crystal, symmetry, system, method, remark, result
(0001) face of ruthenium with 25% of its hcp hollows filled by oxygen in a 2×2 superstructure, -, "C atom (bonded to H and 2 C; one of 4 alike) of intact adsorbed NiCp2, coverage 0.99 per nm²", RPBE ΔSCF on r2SCAN+rVV10 geometries, "not checked against measurements; partly dissociated, with a bond stretched by over 18%", XPS chemical shift of C 1s vs. C bonded to 4 H in CH4(g) (adsorbate-free surface work function added) -2.49 eV
ordered Hf0.5Zr0.5O2, No. 2, "Ti_i defect, an ordered alloy", r2SCAN meta-GGA, the spin is unsure; a lower state may be missing, "Ti site-projected magnetic moment inside the PAW augmentation sphere, defect charge -1 0.36 μB"